First-principles data

Crystal	Case	Theory	Remark	Local s spin magnetization inside the PAW sphere [electrons]	p-electron spin moment of the atom within its PAW sphere [electrons]
amorphous InGaZnO4 (a-InGaZnO4)	O atom (neighbours Ga at 1.82 Å (which has 3 O), Ga at 1.96 Å (5 O), In at 2.14 Å (6 O); 3.2 Å from the defect) at an O vacancy (charge +1; the missing O was bonded to 2 In and 1 Ga; nearest metals Ga at 1.9 Å, In at 2.1 Å, In at 3.0 Å, Ga at 3.7 Å and Ga at 3.7 Å)	r2SCAN meta-GGA	a learned potential made the glass; it may ionize in a larger cell; this form is never the stable one in HSE06	0.004	0.034